Computed values

[r²SCAN] ScAl (Pm-3m), Pd migration by the vacancy mechanism, on Sc's site, paired with a vacancy of Sc (remark: not checked against measurements; the whole cell distorts, so it may depend on the cell's size; an upper bound; activation energies built on it missed their lab check): migration energy for three-dimensional diffusion = 1.62 eV, highest transition-state energy among the impurity hops, referenced to the ground-state impurity–vacancy complex = 1.55 eV
[r²SCAN] diffusion of the interstitial N along the coincidence interface of NiAl(110) with N-terminated wurtzite AlN(000-1), 8:11 heterointerface supercell, azimuthal angle 12.4°, misfit strain of 3.7% and -2.7% accommodated in AlN (remark: this method missed its lab check; an idealized interface): diffusion barrier along [001] = 1.94 eV, diffusion barrier along [1-10] = 1.94 eV, migration barrier along the easiest direction, referenced to bulk = 1.40 eV, migration barrier in the easiest direction minus the bulk's, plus the segregation energy = -0.81 eV
[RPBE on r²SCAN geometries] molybdenum mononitride (Pnma), interstitial Nb diffusion, lattice constants b < c < a (remark: not checked against measurements; the perfect host can distort, which makes this less sure): diffusion barrier along [010] = 2.50 eV, migration energy for three-dimensional diffusion = 2.58 eV, transition-state solution energy of Nb, highest saddle, vs. elemental bulk Nb = 8.95 eV, relative energy of the true interstitial configuration, referenced to the most stable configuration with the atom on a host site = 1.60 eV, migration barrier for purely interstitial diffusion, without occupying a host lattice site = 1.79 eV
[PBEsol on r²SCAN geometries] Ni2Al3 (P-3m1), vacancy-mediated migration of Sn, starting from an Sn_Ni–V_Ni pair, whose minimum-energy arrangement puts Sn on the Al sublattice (remark: not checked against measurements; an upper bound; activation energies built on it missed their lab check): barrier to migration parallel to the (001) plane = 2.60 eV, upper bound on the migration barrier for three-dimensional diffusion = 2.86 eV, highest transition-state energy among the impurity hops, referenced to the ground-state impurity–vacancy complex = 1.97 eV